A Zn atom (neighbours O at 1.91, 1.98, 2.01 and 2.10 Å; nearest metal Zn at 2.71 Å; 2.88 Å from the defect) at interstitial H (charge +1; as a hydroxyl; nearest metals Zn at 2.4 Å, Zn at 2.5 Å, Zn at 2.5 Å, Zn at 2.6 Å and Zn at 2.8 Å) in amorphous Ga-Zn-O with Ga:Zn = 1:5 was studied in LAK ΔSCF on r2SCAN geometries (remark: not checked against measurements; a learned potential made the glass; includes a lasting rearrangement of the glass; without the cell's charged background, about 0.2 eV higher per unit of positive charge), where its Zn 2p core-level shift (CLS) from the mean Zn binding energy in the pristine film equals 0.22 eV.